α-PbO2-type GeO2 (Pbcn, orthorhombic) by r2SCAN+rVV10 -> degree of elongation of the equilibrium particle shape 1.028, Wulff shape flatness 1.12, area fraction of the dominant facet family in the Wulff shape 30 %, average surface energy of the equilibrium crystal shape 1.70 J m⁻², E_form (5 nm NP) -1.749 eV/atom, particle sphericity from the Wulff construction 0.96
monazite SmPO4 by r2SCAN -> degree of elongation of the equilibrium particle shape 1.7, Wulff shape flatness 1, area fraction of the dominant facet family in the Wulff shape 49 %, average surface energy of the equilibrium crystal shape 0.79 J m⁻², E_form (5 nm NP) -3.190 eV/atom, particle sphericity from the Wulff construction 0.859
GdAlO3 perovskite (Pnma) by r2SCAN -> degree of elongation of the equilibrium particle shape 1.05, Wulff shape flatness 1.047, average surface energy of the equilibrium crystal shape 1.64 J m⁻², E_form (5 nm NP) -3.440 eV/atom
Sc4CN (P2/m) by r2SCAN -> degree of elongation of the equilibrium particle shape 1, Wulff shape flatness 1.19, average surface energy of the equilibrium crystal shape 1.278 J m⁻², E_form (5 nm NP) -0.805 eV/atom, particle sphericity from the Wulff construction 0.87
EuIrIn2 (Cmcm) by r2SCAN -> degree of elongation of the equilibrium particle shape 1.02, Wulff shape flatness 1.13, area fraction of the dominant facet family in the Wulff shape 28 %, average surface energy of the equilibrium crystal shape 0.971 J m⁻², E_form (5 nm NP) -0.410 eV/atom, particle sphericity from the Wulff construction 0.95
La4RhTe3 (P2/c, monoclinic) by r2SCAN+rVV10 -> degree of elongation of the equilibrium particle shape 1.09, Wulff shape flatness 1.01, area fraction of the dominant facet family in the Wulff shape 40 %, average surface energy of the equilibrium crystal shape 0.687 J m⁻², E_form (5 nm NP) -1.355 eV/atom, particle sphericity from the Wulff construction 0.88
Tl2Hg3Se4 (C2/c, monoclinic) by r2SCAN+rVV10 -> degree of elongation of the equilibrium particle shape 1.23, Wulff shape flatness 1.17, area fraction of the dominant facet family in the Wulff shape 25 %, average surface energy of the equilibrium crystal shape 0.35 J m⁻², E_form (5 nm NP) -0.254 eV/atom, particle sphericity from the Wulff construction 0.92
Zr5TiN6 (C2/m, monoclinic) by r2SCAN -> degree of elongation of the equilibrium particle shape 1, Wulff shape flatness 1.001, average surface energy of the equilibrium crystal shape 1.54 J m⁻², E_form (5 nm NP) -1.740 eV/atom, particle sphericity from the Wulff construction 0.81